{"formula": "α-PbO2-type TiO2 with 6 Hf for Ti in 8 formula units", "case": "one quasi-random cell, stress-free, space group Pc", "xc": "r2SCAN+rVV10", "remark": "not checked against measurements; the α-PbO2-type cell's phonons weren't tested", "average length of the bonds to hafnium [Å]": 2.075, "ECoN(Hf)": 5.8, "average length of the bonds to titanium [Å]": 1.941, "ECoN(Ti)": 5.2}
{"formula": "the 180° domain wall on (010) in polar orthorhombic (Pca21) HfO2", "case": "with the tetragonal pattern reversed and the polar layers in register, which is locally Pbca, at -2% biaxial strain across the polar axis", "xc": "r2SCAN+rVV10", "l_av(Hf), domain interior [Å]": 2.125, "mean bond length d_av of Hf in the domain-wall layer [Å]": 2.124, "avg. Hf bond length, DW migration TS [Å]": 2.161}
{"formula": "(100)-oriented 180° domain boundary in polar orthorhombic Hf0.75Zr0.25O2, space group Pca2_1", "case": "with the tetragonal pattern reversed and the polar layers in register, cations ordered with one Zr in each 12-atom cell", "xc": "r2SCAN+rVV10", "l_av(Hf), domain interior [Å]": 2.144, "l_av(Zr), domain interior [Å]": 2.159, "mean bond length d_av of Zr in the domain-wall layer [Å]": 2.184, "mean bond length d_av of Hf in the domain-wall layer [Å]": 2.151, "avg. Hf bond length, DW migration TS [Å]": 2.145, "avg. Zr bond length, DW migration TS [Å]": 2.159}
{"formula": "(010)-oriented 180° domain boundary in polar orthorhombic Hf0.5Zr0.5O2, space group Pca2_1", "case": "with the tetragonal pattern reversed and the polar layers in register, which is locally Pbca, cations ordered in planes that alternate along b", "xc": "r2SCAN+rVV10", "l_av(Hf), domain interior [Å]": 2.144, "l_av(Zr), domain interior [Å]": 2.160, "mean bond length d_av of Hf in the domain-wall layer [Å]": 2.142, "mean bond length d_av of Zr in the domain-wall layer [Å]": 2.158, "avg. Zr bond length, DW migration TS [Å]": 2.159, "avg. Hf bond length, DW migration TS [Å]": 2.223}
{"formula": "the 180° domain wall on (010) in polar orthorhombic (Pca21) Hf0.875Zr0.125O2", "case": "with the tetragonal pattern reversed and the polar layers in register, which is locally Pbca, one random arrangement of 168 sites", "xc": "r2SCAN+rVV10", "l_av(Hf), domain interior [Å]": 2.144, "l_av(Zr), domain interior [Å]": 2.157, "mean bond length d_av of Hf in the domain-wall layer [Å]": 2.142}